DFT results

At the HSE06 on r²SCAN geometries level, an O atom (bonded to 2 Ga and 1 Zn; 3.60 Å from the defect) at interstitial H (charge -1; as H on metal; nearest metals In at 1.7 Å, Ga at 2.7 Å, Zn at 3.0 Å, Zn at 3.3 Å and Ga at 3.5 Å) in underdense amorphous InGaZnO4 of density 5.24 g/cm³ (remark: such values missed their lab check; a learned potential made the glass; usually not the lowest form at this charge) shows a ¹⁷O quadrupole coupling constant (C_Q) of 6.79 MHz.